First-principles data

r²SCAN run on Zn at the Σ5 (210)[001] symmetric tilt grain boundary in fcc Ir, substituting for Ir, 1.21 solute atoms per nm² finished: minimum Zn-Ir internuclear distance = 2.41 Å, Bader charge of the Zn solute = 0.61 e, normal expansion relative to the clean grain boundary = -0.03 Å